Computed values

GaGeSb (space group P-3m1) | optPBE-vdW | formation energy per atom -0.04 eV atom⁻¹
NiGa<sub>2</sub>S<sub>4</sub> (nickel gallium sulfide) (space group I-4) | DFT-r2SCAN | crystal density 3.796 g/cm3 | average nearest-neighbour interatomic distance 2.265 Å | lattice constant a 5.293 Å | lattice parameter c 10.20 Å | average of the 4 shortest interatomic distances from the Ni site 2.256 Å
MgZn<sub>2</sub>F<sub>6</sub> (space group P-31m), under 8 GPa | mTASK | calculated smallest valence-to-conduction band gap at the same k-point 7.937 eV
Mg5S4Te (space group I-4m2), +2% biaxial strain in the (001) plane, other dimensions held | HISS | calculated smallest valence-to-conduction band gap at the same k-point 3.172 eV
TaSnSe2 (space group P-6m2), -0.75% uniaxial strain along [1-100] | DFT-PBEsol | calculated E<sub>gap</sub> 0.00 eV
CaRhNiGa<sub>2</sub> (space group I-4m2) | DFT-PBEsol (remark: doubtful) | intraband plasma frequency ω<sub>p</sub> (E ∥ c) 5.265 eV | ρ<sub>0</sub> × λ (∥ c) 11.57 10⁻¹⁶ Ω m²
Rb<sub>2</sub>ScAgCl<sub>6</sub> (space group Fm-3m) | CHGNet 0.3.0 (machine-learned potential) | average volume per atom 28.9 A^3/atom
RuCu<sub>2</sub>Ti (space group F-43m) | DFT-PBEsol | formation energy per atom -0.09 eV atom⁻¹